crystalline ScWC$_{2}$ deposited on amorphous ZrO$_{2}$, with 2 interfacial O atoms per nm² by r2SCAN meta-GGA (remark: a learned potential made the glass; this method failed its lab check) → effective work function 3.756 eV
Ni(001) deposited on TiO$_{2}$(101) (anatase type) by r2SCAN+rVV10 with HSE06 band edges → electron barrier 0.22 eV [experiment: Ni on TiO2 (rutile): Schottky barrier for electrons = 1.1 eV (film, 298 K, effective barrier, thermally grown oxide on Ti, current-voltage)]
Sb(0001) on MgTiO3(10−14) (ilmenite structure) by r2SCAN+rVV10 with HSE06 band edges → electron barrier 1.37 eV
P-3m1 La2O2S(01-11) on Pnma YCuS2(100) by r2SCAN+rVV10 → work of separation 0.83 J/m², shortest distance across 2.16 Å, interface dipole -1.82 eV
beryllium sitting on gallium or indium sites where the In$_{0.5}$Ga$_{0.5}$As layer meets the underlying InP(001), 2D concentration of 1.43×10¹⁴ atoms per cm² by r2SCAN meta-GGA → segregation energy (from the interior of InP) -0.25 eV, segregation energy (from the interior of In0.5Ga0.5As) 0.01 eV, partition energy (inside In0.5Ga0.5As less inside InP) -0.27 eV
crystalline NbYN2 on amorphous Al2O3 by r2SCAN with HSE06 band edges (remark: a learned potential made the glass; doubtful) → hole barrier 5.135 eV
rhombohedral Al$_{2}$O$_{3}$(01$\bar{1}$2)/cubic RbBr(110) heterointerface by r2SCAN+rVV10 with HSE06 band edges → valence offset (film less substrate) -0.76 eV, conduction offset (film less substrate) 2.08 eV
interface between YGe and Ge(001) by r2SCAN with HSE06 band edges → electron barrier 0.51 eV, hole barrier 0.14 eV
amorphous Ti0.7Mg0.3O1.03N0.44 on GaN by dielectric-dependent PBE0 (remark: a learned potential made the glass) → calculated insulator gap 3.474 eV
Ru(0001) on Al-ended Ti2AlC(0001) (211 MAX structure) by r2SCAN+rVV10 (remark: this method failed its lab check) → work of separation 4.60 J/m², work of adhesion (at most twice the metal's surface energy) 4.60 J/m², contact angle 65 degrees
amorphous GeO$_{2}$/InP by dielectric-dependent PBE0 (remark: a learned potential made the glass; this method failed its lab check) → calculated insulator gap 6.645 eV
tetragonal Ba$_{2}$CaWO$_{6}$(001) with a cubic Cu(100) overlayer by r2SCAN+rVV10 with HSE06 band edges (remark: this method failed a lab check: a barrier's change between two metals on one substrate) → electron barrier 0.51 eV, hole barrier 3.73 eV
ZrZn2 on CdTe(001) by r2SCAN meta-GGA → interface energy 0.36 J/m²
I41/amd ZrSiO4(110) on Im-3m Fe(110) by r2SCAN+rVV10 (remark: this method missed its lab check) → electronic permittivity of the film along the normal 3.83
amorphous Ga0.6Si0.4O1.46N0.16 on GaN by dielectric-dependent PBE0 (remark: a learned potential made the glass) → calculated insulator gap 5.711 eV
Ga substituting for Si at the NiSi$_{2}$(110)/Si(110) interface, 2D concentration of 0.8×10¹⁴ atoms per cm² by r2SCAN meta-GGA (remark: an idealized interface; this method failed its lab check) → shift of the electron barrier (doped less clean) 0.01 eV
hexagonal AlTi$_{4}$N$_{3}$(0001)/rhombohedral NaRhO$_{2}$(0001) interface by r2SCAN+rVV10 (remark: this method failed a lab check: work of separation) → work of separation 0.93 J/m²
In$_{0.375}$Al$_{0.625}$P–Cd$_{0.5625}$Mg$_{0.4375}$S heterointerface, (110) orientation, at the in-plane lattice constant of Al$_{0.9375}$Ga$_{0.0625}$As by HSE06 + SOC → hole barrier from the first layer into the second 1.147 eV, calculated first layer's gap 2.181 eV, calculated second layer's gap 2.969 eV
Hf2Si on Si(111), with segregated Al by r2SCAN meta-GGA → interface energy 0.86 J/m²
cubic MgRh$_{2}$O$_{4}$(100) with a tetragonal Y$_{2}$BiO$_{2}$(001) overlayer by r2SCAN+rVV10 with HSE06 band edges (remark: this method failed a lab check: a barrier's change between two metals on one substrate) → electron barrier 1.80 eV, hole barrier 1.32 eV
tetragonal IrO$_{2}$(100)/tetragonal NbIr(100) interface by r2SCAN+rVV10 → work of separation 5.17 J/m², shortest distance across 1.93 Å, contact potential 2.48 eV
rhombohedral PtTe(0001)/rhombohedral Ga$_{2}$O$_{3}$(0001) interface by r2SCAN+rVV10 → shortest distance across 2.91 Å, interface dipole -0.79 eV
thallium hexachloroplatinate (100) [Fm-3m] on top of lithium peroxide (10-12) [P6_3/mmc] by r2SCAN+rVV10 with HSE06 band edges → valence offset (film less substrate) -1.27 eV, conduction offset (film less substrate) -3.07 eV
orthorhombic LaYO$_{3}$(100)/orthorhombic BiInO$_{3}$(010) interface by r2SCAN+rVV10 → work of separation 2.19 J/m², shortest distance across 2.12 Å, interface dipole -0.60 eV